Calculated properties

Compound	Space group	System	Theory	Result
germanium(II) telluride (GeTe)	-	two-dimensional crystal, biaxial in-plane strain ε = -0.5%	PBEsol	electron affinity (EA) 3.48 eV
Co<sub>3</sub>Au<sub>3</sub>Sn<sub>2</sub>	P-6m2	+3% (0001) biaxial strain, out-of-plane dimension fixed	PBEsol	magnetic moment 0.46 μ_B/atom
Ge<sub>2</sub>BiSbTe<sub>5</sub>	Cm	+1% biaxial strain parallel to (010)	PBE	energy relative to the unstrained structure 1.052 meV atom⁻¹; ⟨σ<sub>∥</sub>⟩ (tension positive) 0.501 GPa
Li<sub>2</sub>Ag	R3m	-	SCAN	electronic DOS in a window of about ±0.2 eV centered on the Fermi energy 0.344 states/eV per atom; Fermi-surface average of v<sub>F</sub> 9.421 10⁵ m/s
Pt<sub>2</sub>GaSb	Pmn2<sub>1</sub>	-	TPSS	electronic DOS in a window of about ±0.2 eV centered on the Fermi energy 0.253 states/eV per atom
SnGe10Si	Pm	+0.75% shear strain between [001] and [010]	r²SCAN	energy relative to the unstrained structure 0.200 meV atom⁻¹; tangential stress 0.348 GPa
Sc<sub>8</sub>InGaN<sub>10</sub>	P-1	-	PBE	hole effective mass (harmonic mean over directions) 0.480 m0
In<sub>2</sub>Ga<sub>2</sub>P<sub>3</sub>As	R3m	+3% axial strain in the [0001] direction	LDA	energy relative to the unstrained structure 8.240 meV atom⁻¹; longitudinal stress in uniaxial tension (+) or compression (−) 3.784 GPa